α-cristobalite SiO2(101) with 4.9 single silanols per nm², band of the antisymmetric C-H stretch of CH3 bonded to C (one mode per cell) at the reacting site after the step Hf-O-H* + ZnEt2 → Hf-O-ZnEt* + C2H6 (earlier: HfCl4 binds at O-H and loses Cl as HCl, then H2O replaces the grafted group's Cl with OH, releasing HCl (three times)), 1.6 nm² cell by DFT (PBEsol) (remark: not checked against measurements; another conformer than in r2SCAN+rVV10; the product may have lower forms; rough, from few k-points) -> infrared intensity per cell, sum of the two in-plane polarizations 23 km/mol